First-principles data

amorphous SiO2 with a surface OH concentration of 4.1 per nm², reaction O-H* + O-ZrCl3* → (O)2ZrCl2* + HCl (later ligand exchange; following O-H* + ZrCl4 → O-ZrCl3* + HCl; the grafted Zr is bonded to one O and one OH of the surface), 1.45 nm² slab cell
functional: transition-state theory on ωB97M-V//r2SCAN+rVV10 with a CCSD(T) cluster correction
remark: r2SCAN+rVV10 missed its lab check on barriers; a higher saddle may lie on the way; one patch of a glass that a learned potential made; the products lie above the transition state; the saddle may be that of another motion
log10 of the rate constant in s⁻¹ at 100 °C: 6.4
log10 of the rate constant in s⁻¹ at 200 °C: 7.7
log10 of the rate constant in s⁻¹ at 300 °C: 8.6
log10 of the rate constant in s⁻¹ at 400 °C: 9.2

trigonal ditantalum carbide (P-3m1), cobalt impurity atoms dissolved, rich conditions defined by equilibrium with the elemental solids or by vacancy formation energies falling to zero, other intermetallic or compound phases disregarded
functional: optB86b-vdW on r2SCAN geometries
remark: the same calculation in r2SCAN missed its lab check
Ta-rich equilibrium activation enthalpy of diffusion via V_Ta, with its most stable site as the zero of energy: 7.69 eV
Q (V_Ta mechanism, equilibrium, C-rich, from the most stable site): 6.70 eV

gaseous Ni(OMe)2, name: dimethoxonickel
functional: B2GP-PLYP-D3(BJ)//ωB97X-D3(BJ)
remark: not checked against measurements; a ground state's spin is unsure
adiabatic ionization energy: 9.45 eV

polar Pca2₁ Hf0.5Zr0.5O2 containing Y on 6.25% of cation sites together with compensating O-site vacancies on 1.56% of O sites, (111) film, +2% epitaxial strain, one Hf15Zr15Y2O63 SQS supercell
functional: r2SCAN+rVV10
effective coordination number (ECN) of O: 3.3
mean O bond length: 2.150 Å